Simulation summary

HSE06 on r2SCAN geometries predicts that gallium replacing silicon at the carbon-core 30° Shockley partial basal dislocation in hexagonal carborundum in No. 186 (4H polytype, Burgers vector 1/3⟨1-100⟩, line along ⟨11-20⟩, glide plane (0001), core structure: glide set, with its core atoms paired along the line, one defect per 12.3 Å of line) (remark: the same calculation in r2SCAN missed its lab check in Si) has a defect–dislocation binding energy at EF = EV + 0.46 eV, positive for attraction of 0.84 eV and a defect–dislocation binding energy at EF = EV + 2.39 eV, positive for attraction of 0.43 eV.
HSE06 on r2SCAN geometries predicts that interstitial C at the perfect 60° dislocation in cubic elemental silicon in No. 227 (Burgers vector 1/2⟨110⟩, line along ⟨110⟩, glide plane (111), core structure: glide set, with a 5/7 ring and its core atoms paired along the line, one defect per 15.4 Å of line) (remark: the same calculation in r2SCAN missed its lab check) has a defect–dislocation binding energy at EF = EV + 0.23 eV, positive for attraction of 1.85 eV and a defect–dislocation binding energy at EF = EV + 0.73 eV, positive for attraction of 1.94 eV.
HSE06 on r2SCAN geometries predicts that indium on the gallium sublattice at a threading edge dislocation with b = 1/3⟨11-20⟩ in hexagonal gallium(III) nitride in No. 186 (Burgers vector 1/3⟨11-20⟩, line along [0001], glide plane (1-100), core structure: 5/7 ring, one defect per 10.4 Å of line) (remark: the same calculation in r2SCAN missed its lab check in Si; the core itself may hold these carriers) has a defect–dislocation binding energy at EF = EV + 1.6 eV, positive for attraction of 0.95 eV and a defect–dislocation binding energy at EF = EV + 2.8 eV, positive for attraction of 1.16 eV.
dielectric-dependent r2SCAN hybrid on r2SCAN geometries predicts that S on As's site at the perfect screw dislocation in GaAs in F-43m (Burgers vector 1/2⟨110⟩, line along ⟨110⟩, core structure: glide set, reconstructed with a double period, one defect per 16.0 Å of line) (remark: the same calculation in r2SCAN missed its lab check in Si) has a defect–dislocation interaction energy at EF = Eg/2 above the VBM, attraction counted as positive, charge -1 at the core and +1 in bulk of 0.75 eV.